Calculations on a neutral Sb vacancy in CsKAgSb (P21/m) (32-atom cell) with r2SCAN+rVV10 (remark: doubtful) yield a total spin moment ms of the cell of 0.500 Bohr magnetons and a largest local magnetic moment (spin contribution) of 0.029 Bohr magnetons.

With optB86b-vdW, we obtain for a (110)-oriented surface of Pb₃SSeTe (C2/m) (film thickness 12.4 Å) (remark: doubtful: it includes the strain energy of another functional's geometry) a surface energy σ of 0.44 J/m^2.

Calculations on a (11-20)-oriented surface of IrRbTe₂ (R-3m) (film thickness 10.3 Å) with DFT (LDA) yield an ionization potential of 3.43 eV.

Calculations on AuMgSe₂O₆ (P-1) with r2SCAN-L yield a mean density of states in a window of roughly ±0.4 eV centred on EF of 0.203 states/eV per atom.

With DFT (LDA), we obtain for neutral Cᵢ in NiGe₂ (Fm-3m) (24-atom supercell, Ni-rich conditions) (remark: doubtful: it includes the strain energy of another functional's geometry) an E_f of 3.65 eV.

Calculations on a (11-20)-oriented surface of Mo₂VTiN₄ (P-6m2) (film thickness 4.2 Å) with HSE12 yield a mean density of states in a window of roughly ±0.2 eV centred on EF of 0.229 states/eV per atom.

With DFT-PBEsol, we obtain for a (100)-oriented surface of ZnCaSrAs₂ (Cmc2₁) (film thickness 8.5 Å) a surface energy σ of 0.99 J/m^2.

Calculations on a neutral Mg-on-Al antisite (12-fold site) in SrMg7Al5 (Cm) (26-atom cell) with optB86b-vdW yield a mean density of states in a window of roughly ±0.4 eV centred on EF of 0.392 states/eV per atom.

With DFT (LDA), we obtain for a (110)-oriented surface of Al₃CoRhIr (P4mm) (film thickness 4.2 Å) a magnetic moment per atom of 0.13 μB/atom.

Calculations on a neutral H interstitial in Sr2WAgO6 (C2/m) (30-atom cell, from the pure elements) with DFT-r2SCAN yield an E_f of -1.14 eV.

With r2SCAN+D3(BJ)-ATM+SOC, we obtain for a (110)-oriented surface of Zn₃HfMg₂ (P4/mmm) (film thickness 8.9 Å) (remark: doubtful: it includes the strain energy of another functional's geometry) a surface energy σ of 1.32 J/m^2.

With DFT-PBEsol, we obtain for a (100)-oriented surface of Al₅NP₃As (Imm2) (film thickness 7.5 Å) a mean NN distance of 2.209 Å, a slab thickness d between the centres of the outermost atoms of 7.080 Å and a minimum distance between any two atoms of 1.865 Å.

With DFT-HSE06, we obtain for a neutral Li interstitial in Ca2SnGeSe4 (P2/m) (32-atom cell) a calculated widest DOS gap near the Fermi level EF of 1.530 eV and a calculated energy gap between occupied and unoccupied states of 0.000 eV.

Calculations on Ba2Cu3O5 (Immm) with DFT-PBEsol yield a calculated energy gap of 0.00 eV.

With DFT-PBEsol, we obtain for Mo substituting for Cr in Nb2CrFe3 (R-3m) (1 in 4) a unit-cell edge length a of 4.844 Å, a lattice constant c of 11.32 Å, a mean dopant-site bond length (CN = 6) of 2.404 Å and a volume change per atom of 1.630 %.

Calculations on a (100)-oriented surface of GaRh₃ (I4/mmm) (film thickness 3.8 Å) with DFT (LDA) yield a calculated energy gap of 0.00 eV.

With SOGGA, we obtain for Sn_Ge in Ga₃PdCa₃Ge₂ (P31m) (1 out of 6) a mean density of states in a window of roughly ±0.4 eV centred on EF of 0.343 states/eV per atom.

With HLE17, we obtain for a (110)-oriented surface of ordered In₀.₅Al₀.₅S (C2/m) (film thickness 15.2 Å) an ionization potential of 6.40 eV.

With rVV10, we obtain for Pt3Se4Te2 (Cm) an average volume per atom of 23.3 Å3/atom.

Calculations on the (110) surface of Y2CoAl (P4/mmm) (9.6 Å film) with DFT-HSE06 (remark: doubtful) yield a workfunction of 3.60 eV.

Calculations on a (100)-oriented surface of NiFe₂As (I4/mmm) (film thickness 3.5 Å) with DFT-HSE06 yield a workfunction of 4.14 eV.

With r2SCAN+SOC, we obtain for Ga₄Pd₂RhBa (R-3m) a mean density of states in a window of roughly ±0.4 eV centred on EF of 0.407 states/eV per atom.

Calculations on the (100) surface of CsGaH4 (Pnma) (14.8 Å film) with DFT-HSE06 (remark: doubtful: the cells may differ in a second way, such as a distortion that only some of them made, so their differences needn't come from the stated change) yield a calculated Eg (direct) of 5.788 eV.

With DFT-HSE06, we obtain for Mg_Ag in AgPt₆W (P4/mmm) (1 out of 4) a mean density of states in a window of roughly ±0.4 eV centred on EF of 0.408 states/eV per atom.

With DFT-PBEsol, we obtain for a neutral Au vacancy (site 5 of 5) in PtAu15 (P-6m2) (32-atom cell) a mean density of states in a window of roughly ±0.4 eV centred on EF of 0.338 states/eV per atom.

With DFT-PBEsol, we obtain for Mo₆VTa (P4/mmm) a mean density of states in a window of roughly ±0.4 eV centred on EF of 0.528 states/eV per atom.

Calculations on Pb_Si in Mg₂SiO₄ (P-3m1) (1 out of 4) with DFT-PBEsol yield a calculated energy gap between occupied and unoccupied states of 2.173 eV.

Calculations on Au substituting for Ni in NbNi2 (Fd-3m) (1 in 16) with DFT-PBEsol yield a mean density of states in a window of roughly ±0.4 eV centred on EF of 1.404 states/eV per atom, a near-EF spin polarization of 0.16 %, a total spin moment ms of the cell of 1.084 Bohr magnetons and a largest local magnetic moment (spin contribution) of 0.073 Bohr magnetons.

Calculations on Mg_Ag in wurtz-stannite CdAg₂SiS₄ (1 out of 8) with DFT-HSE06 (remark: doubtful: it includes the strain energy of another functional's geometry) yield a substitutional energy of -0.45 eV.

With vdW-DF-C09, we obtain for YLaAsSb (R3m) a mean density of states in a window of roughly ±0.4 eV centred on EF of 0.178 states/eV per atom.

Calculations on a (11-20)-oriented surface of TbNaS₂ (R-3m) (film thickness 4.0 Å) with DFT-PBEsol yield a magnetic moment per atom of 1.50 μB/atom.

With DFT-r2SCAN, we obtain for a neutral Ga-on-Ta antisite in GaTaO4 (Pnc2) (24-atom cell) a total spin moment ms of the cell of 2 Bohr magnetons and a largest local magnetic moment (spin contribution) of 0.711 Bohr magnetons.